Computed values

r²SCAN predicts that Mn₂IrO₄ in No. 10 has a volume of 11 Å³ per atom.
DFT-LDA predicts that NaCuHgSiS₄ in No. 82 has a conduction-band effective mass of 0.18 m_e.
GGA-PBEsol predicts that hexagonal Li3Sb in P63/mmc (+2.4% biaxial strain in the (0001) plane) has a lowest zone-centre optic mode frequency (negative when imaginary) of 49.83 cm-1, a mean electronic dielectric constant ε∞ of 8.372 and a polarization-averaged long-wavelength refractive index of 2.893.
TM predicts that Mg4MnSe4Te in I-4 has a net magnetic moment μ of 0.5 μB per atom.
sX-LDA gives HRhS₂ in No. 31 (biaxially strained by +1.6% in the (010) plane, cell otherwise fixed) (remark: doubtful: the k-points may have missed a band edge, or a crossing of bands) a computed Eg of 1.3 eV.
r²SCAN gives YLu₂TaO₇ in No. 63 a conduction-band effective mass of 1.19 m_e.
HSEsol predicts that NbMoSnC in P-3m1 has a computed Eg of 0.0 eV.
MACE-MPA-0 (machine-learned potential) gives TaCoNi in No. 63 a K0 of 248 GPa.
r²SCAN predicts that ordered Ta₀.₅Nb₀.₅C in No. 164 (at 16 GPa) (remark: doubtful) has a N(E) within ~0.2 eV of EF of 0.438 states/eV per atom.
HSE06+D3(BJ) predicts that Ag₂S₃ in No. 166 (at 2.5 GPa) has a N(E) within ~0.2 eV of EF of 0.273 states/eV per atom.
DFT-LDA predicts that KHCl₂ in No. 140 has a conduction-band effective mass of 0.40 m_e.
GGA-PBEsol gives SrIrCo in No. 74 a volume of 17 Å³ per atom.